Simulation summary

- LaMg2Si2 [I4/mmm]: r²SCAN resistivity–mean free path product along the worst axis 28.7 ×10⁻¹⁶ Ω m²